{"compound": "BaMo₂O₂(P₂O₇)₂(001) slab", "space_group": "P2₁/c", "system": "terminated by O (out of MoO₂), with half a layer of O, half a layer of O₂P₂, half a layer of O, MoO (out of MoO₂) and OP beneath, from the bulk band edges", "method": "HSE", "electron affinity [eV]": 4.8}
{"compound": "Sn2P2S6", "space_group": "P21/c", "system": "(001) surface, ending in S over Sn", "method": "r²SCAN", "surface energy [J/m2]": 0.1}
{"compound": "ordered CuIn₀.₅Al₀.₅S₂", "space_group": "I4̄", "system": "tin atom occupying an indium lattice site", "method": "r²SCAN with HSE06 band edges", "zero phonon line (hole capture at charge 0) [eV]": 1.33, "relaxation energy (hole capture at charge 0) [eV]": 0.41, "mean phonon energy (hole capture at charge 0) [meV]": 31, "lower bound on the Huang Rhys factor (hole capture at charge 0)": 13.5, "classical barrier to nonradiative capture (hole capture at charge 0) [eV]": 0.50, "emission peak if radiative (hole capture at charge 0) [eV]": 0.91}
{"compound": "Zn3InGaO6", "space_group": "R3m", "system": "Li on Zn's site, site 3a at 0 0 0.12", "method": "r²SCAN with HSE06 band edges", "transition level above valence band (0/-1) [eV]": 0.65, "transition level below conduction band (0/-1) [eV]": 2.15}